Relaxed structures from a DFT study of the reaction H* + Br* → HBr(g) (recombinative desorption) at the two atoms of one dimer (Ge-H and Sn-Br) on otherwise H-covered Ge(001)-2×1

They can include metastable forms and reference structures, such as a clean host or a free molecule. Learned potentials proposed many of the starting structures, and made any amorphous part.

A slab (BrGe111H47Sn), relaxed in r2SCAN+rVV10 with the first 64 atoms held:
160
Lattice="16.001 0 0 0 16.001 0 0 0 25" pbc="T T F"
H 2 0.829 6
H 6 0.829 6
H 10.001 0.829 6
H 14.001 0.829 6
H 2 3.171 6
H 6 3.171 6
H 10.001 3.171 6
H 14.001 3.171 6
H 2 4.829 6
H 6 4.829 6
H 10.001 4.829 6
H 14.001 4.829 6
H 2 7.171 6
H 6 7.171 6
H 10.001 7.171 6
H 14.001 7.171 6
H 2 8.83 6
H 6 8.83 6
H 10.001 8.83 6
H 14.001 8.83 6
H 2 11.172 6
H 6 11.172 6
H 10.001 11.172 6
H 14.001 11.172 6
H 2 12.83 6
H 6 12.83 6
H 10.001 12.83 6
H 14.001 12.83 6
H 2 15.172 6
H 6 15.172 6
H 10.001 15.172 6
H 14.001 15.172 6
Ge 2 2 7
Ge 6 2 7
Ge 10.001 2 7
Ge 14.001 2 7
Ge 2 6 7
Ge 6 6 7
Ge 10.001 6 7
Ge 14.001 6 7
Ge 2 10.001 7
Ge 6 10.001 7
Ge 10.001 10.001 7
Ge 14.001 10.001 7
Ge 2 14.001 7
Ge 6 14.001 7
Ge 10.001 14.001 7
Ge 14.001 14.001 7
Ge 0 2 8.414
Ge 4 2 8.414
Ge 8.001 2 8.414
Ge 12.001 2 8.414
Ge 0 6 8.414
Ge 4 6 8.414
Ge 8.001 6 8.414
Ge 12.001 6 8.414
Ge 0 10.001 8.414
Ge 4 10.001 8.414
Ge 8.001 10.001 8.414
Ge 12.001 10.001 8.414
Ge 0 14.001 8.414
Ge 4 14.001 8.414
Ge 8.001 14.001 8.414
Ge 12.001 14.001 8.414
Ge 4.029 0 9.822
Ge 7.964 0 9.819
Ge 12.032 0 9.822
Ge 15.97 0 9.822
Ge 4.029 3.999 9.82
Ge 7.969 4.001 9.823
Ge 12.028 4.002 9.826
Ge 15.974 3.997 9.817
Ge 4.034 8 9.823
Ge 7.974 8.001 9.83
Ge 12.032 8 9.826
Ge 15.969 8.001 9.826
Ge 4.029 12.002 9.82
Ge 7.969 12 9.823
Ge 12.028 11.999 9.826
Ge 15.974 12.003 9.818
Ge 1.999 0 11.15
Ge 9.996 0 11.141
Ge 2 3.999 11.149
Ge 2 12.001 11.15
Ge 9.996 4.008 11.16
Ge 2.002 8 11.15
Ge 10.008 8 11.165
Ge 9.996 11.992 11.16
Ge 5.997 0 11.318
Ge 14.002 0 11.319
Ge 5.996 3.996 11.314
Ge 14.008 3.99 11.309
Ge 6.002 8.001 11.325
Ge 13.998 8 11.327
Ge 5.996 12.005 11.314
Ge 14.008 12.01 11.309
Ge 1.998 2 12.513
Ge 9.996 1.997 12.508
Ge 2.002 5.999 12.512
Ge 10.003 6.006 12.543
Ge 2.002 10.001 12.513
Ge 10.003 9.994 12.542
Ge 1.998 14.001 12.513
Ge 9.995 14.004 12.508
Ge 5.995 1.999 12.78
Ge 14.001 1.997 12.782
Ge 5.993 5.99 12.777
Ge 14.023 5.982 12.77
Ge 5.993 10.011 12.777
Ge 14.023 10.018 12.77
Ge 5.995 14.002 12.78
Ge 14.001 14.003 12.782
Ge 0.117 2 14.074
Ge 3.879 1.999 14.072
Ge 8.113 1.997 14.067
Ge 11.878 1.977 14.063
Ge 11.924 5.9 14.068
Ge 0.125 5.998 14.075
Ge 3.881 5.998 14.072
Ge 8.096 5.992 14.084
Ge 0.125 10.002 14.076
Ge 3.881 10.002 14.073
Ge 8.097 10.009 14.084
Ge 11.924 10.101 14.068
Ge 0.117 14 14.074
Ge 3.88 14 14.072
Ge 8.114 14.004 14.067
Ge 11.878 14.023 14.063
Ge 0.751 0 15.334
Ge 3.246 -0.001 15.333
Ge 8.747 0 15.332
Ge 11.241 0 15.333
Ge 11.244 3.945 15.343
Ge 0.752 3.999 15.337
Ge 3.247 3.999 15.335
Ge 8.748 3.989 15.339
Ge 0.749 8 15.338
Ge 3.247 8 15.331
Ge 0.752 12.002 15.338
Ge 3.247 12.001 15.335
Ge 8.748 12.012 15.339
Ge 11.244 12.056 15.343
Ge 8.572 8 15.395
Sn 11.244 8 15.463
H 0.215 -0.001 16.776
H 3.783 0 16.775
H 8.208 -0.001 16.773
H 11.783 0 16.771
H 0.214 4 16.777
H 3.787 3.999 16.775
H 8.212 3.977 16.78
H 11.79 3.961 16.778
H 0.214 7.999 16.778
H 3.786 8 16.772
H 7.93 8 16.79
H 0.214 11.999 16.778
H 3.787 12.002 16.775
H 8.213 12.022 16.78
H 11.789 12.042 16.779
Br 12.173 7.997 17.803
